Simulation summary

Y2CuAl3 (Cm), (010) face, 4.4 Å film by PBEsol -> E_vac − EF 4.03 eV